DFT results

We ran r2SCAN+rVV10 on a Hf monomer at a close-packed step on Al(100) (remark: the adatom is metastable, as it's lower once it enters or rearranges the surface) and found that its distance to the nearest Al atom (at the step's foot) is 2.65 Å and its magnitude of its Hirshfeld spin moment (at the step's foot) is 0.00 μB.